First-principles data

- triclinic Fe7ZnO12 [P-1]: r2SCAN+U volume 10.1 Å³ per atom
- orthorhombic Sn3Pt2PdS3(010) surface [Pca21], slab: large: the study of adsorption in HSE06+D4 (starting from r2SCAN+rVV10's structures) adsorption energy of CO by HSE06+D4 -0.85 eV
- triclinic NbMgO3 [P-1], spin-restricted: r2SCAN cohesive energy 6.19 eV/atom
- tetragonal Ag2Sr2SeSF2 [P4mm]: HSE06 net moment 0.00 μB per atom